{"formula": "YSc2Al3N6", "sg": "P2/m, monoclinic", "xc": "PET-MAD-S 1.6 (machine-learned potential)", "remark": "doubtful: the cell and its end members may not have kept one structure", "energy relative to the composition-weighted average of YSc5N6 and YAl5N6 in their P2/m forms [meV atom⁻¹]": 154.3}
{"formula": "YScAl4N6", "sg": "Pm", "xc": "hybrid DFT (HSE06)", "remark": "doubtful: it includes the strain energy of another functional's geometry", "energy relative to the composition-weighted average of YSc5N6 and YAl5N6 in their P2/m forms [meV atom⁻¹]": 93.93}